First-principles data

formula	symmetry	method	remark	result
TmMgPd2H3	R-3m	DFT (r2SCAN)	4f moments left out	total magnetic moment per atom 0.00 μ_B/atom
U2Co2Sn	Pbam	DFT (r2SCAN)	-	enthalpy of formation -0.15 eV/atom
Sr3LaP3	C2	hybrid DFT (HSE06)	-	theoretical smallest direct gap 1.65 eV
Cs₃S₃Sb	#161	HSEsol	-	theoretical band gap 3.33 eV
FeNa₂O₃	#36	r²SCAN+U	-	theoretical smallest direct gap 1.03 eV
GeHgTe₄Tl₂	#121	PBEsol, quasi-harmonic to first order	-	direction-averaged linear CTE at room temperature from PBEsol 27.6 ×10⁻⁶ K⁻¹; average Grüneisen parameter at room temperature (PBEsol) 1.55; isochoric thermal pressure coefficient at room temperature calculated with the PBEsol functional 2.09 MPa/K
Cu₂Si₂U	#139	DFT-PBE	-	calculated density 8.87 g/cc; energy above the convex hull of competing phases -91 meV atom⁻¹; E_coh 4.81 eV/atom; total density of states (TDOS) at EF 1.19 per eV per atom
B₂CaH₈	#5	hybrid DFT (HSE06)	-	theoretical smallest direct gap 6.97 eV
Al₃MgN₅Ti	#156	hybrid DFT (HSE06)	-	enthalpy of formation -1.39 eV/atom
KMn₂O₄	#15	r²SCAN+U	-	V/N 12.3 Å³/atom
BaCaH₅Rh	#44	DFT (r2SCAN)	-	calculated density 4.19 g/cc; energy above the convex hull of competing phases 46 meV atom⁻¹; E_coh 3.27 eV/atom
Ni₃Ta₂V	#194	DFT (r2SCAN)	-	calculated density 12.39 g/cc; energy above the convex hull of competing phases 9 meV atom⁻¹; E_coh 6.03 eV/atom; total density of states (TDOS) at EF 0.73 per eV per atom
PtBr2	Immm	r²SCAN+rVV10	-	theoretical band gap 0.51 eV
BaLiTe₂	#129	DFT-PBE	-	calculated density 5.15 g/cc; energy above the convex hull of competing phases 34 meV atom⁻¹; E_coh 3.35 eV/atom; total density of states (TDOS) at EF 0.13 per eV per atom
Au₄I₅Tl	#35	hybrid DFT (HSE06)	-	theoretical band gap 1.73 eV
Se₄W	#15	r²SCAN+rVV10	-	calculated density 7.48 g/cc; energy above the convex hull of competing phases 151 meV atom⁻¹; E_coh 4.06 eV/atom; total density of states (TDOS) at EF 0.53 per eV per atom
ω-Zr	#191	DFT (r2SCAN)	-	enthalpy of formation 0.00 eV/atom
CoGe₂Mn₂	#62	DFT (r2SCAN)	-	enthalpy of formation -0.17 eV/atom
BaO₆TiW	#182	DFT (r2SCAN)	-	calculated density 5.80 g/cc; energy above the convex hull of competing phases 33 meV atom⁻¹; E_coh 6.52 eV/atom
As₂KPd₃	#166	DFT (r2SCAN)	-	theoretical band gap 0.00 eV
NRe₂	#194	DFT (r2SCAN)	-	calculated density 18.74 g/cc; energy above the convex hull of competing phases 41 meV atom⁻¹; E_coh 6.68 eV/atom; total density of states (TDOS) at EF 0.33 per eV per atom
RbSe₆Th₂	#71	HSEsol	-	calculated density 6.52 g/cc; energy above the convex hull of competing phases -28 meV atom⁻¹
Br₇KMo₂	#63	r²SCAN+rVV10	-	total magnetic moment per atom 0.00 μ_B/atom
Na3CrO4	I-42m	r²SCAN+U	-	calculated density 2.64 g/cc